| Crystal | Method | Remark | Static dielectric constant ε_0 |
|---|---|---|---|
| 53.8Ta2O5–46.2SiO2 glass (mol%) | r²SCAN | a learned potential made the glass | 13.237 |
| Si0.73Mg0.27O0.399N0.888 glass | r²SCAN | a learned potential made the glass | 9.296 |
| 76.5HfO2–23.5La2O3 glass (mol%) | r²SCAN | a learned potential made the glass | 22.079 |
| Ge24Te40Se36 glass | r²SCAN+rVV10 | a learned potential made the glass | 19.3 |
| La0.4Si0.34B0.26O0.852N0.545 glass | r²SCAN | a learned potential made the glass | 14.731 |
| Sb19Ge12Se69 glass | r²SCAN | a learned potential made the glass | 14.841 |
| Si63C28N9 glass (ρ = 2.342 g/cm³) | r²SCAN | a learned potential made the glass | 12.491 |
| amorphous Hf85La15 oxide | r²SCAN | a learned potential made the glass | 18.774 |
| 29ZrO2–28TiO2–23SrO–20SiO2 glass (mol%) | r²SCAN | a learned potential made the glass | 15.482 |
| amorphous Ga45In40Sn15 oxide | r²SCAN | a learned potential made the glass | 13.860 |
| Si0.56Al0.37Zr0.07O1.656N0.106 glass | r²SCAN | a learned potential made the glass | 6.485 |
| amorphous Si27Sb10Se63 | r²SCAN | a learned potential made the glass | 7.992 |
| 44.6In2O3–20.7Al2O3–19.8WO3–14.9ZnO glass (mol%) | r²SCAN | a learned potential made the glass | 15.384 |
| Si0.66Al0.34O0.483N0.898 glass | r²SCAN | a learned potential made the glass | 8.428 |
| 63.6Ga2O3–23.4In2O3–13.1ZnO glass (mol%) | r²SCAN | a learned potential made the glass | 11.884 |
| 58.7In2O3–41.3HfO2 glass (mol%) | r²SCAN | a learned potential made the glass | 18.237 |
| amorphous Al51Si39K10 oxide | r²SCAN | a learned potential made the glass | 6.004 |
| amorphous Ge33Se36Te31 | r²SCAN | a learned potential made the glass | 13.966 |
| amorphous Si73Ca16Al11 oxide | r²SCAN | a learned potential made the glass | 5.507 |
| 57.8ZnO–13.3Ga2O3–21.7SnO2–7.2In2O3 glass (mol%) | r²SCAN | a learned potential made the glass | 13.446 |
| 75.8ZrO2–9.9Al2O3–14.3TiO2 glass (mol%) | r²SCAN | a learned potential made the glass | 21.745 |
| 70.2SiO2–17B2O3–12.9SrO glass (mol%) | r²SCAN | a learned potential made the glass | 4.871 |
| Si0.89Al0.11O0.205N1.16 glass | r²SCAN | a learned potential made the glass | 8.324 |
| 86.4SiO2–9.1P2O5–4.5B2O3 glass (mol%) | r²SCAN | a learned potential made the glass | 3.911 |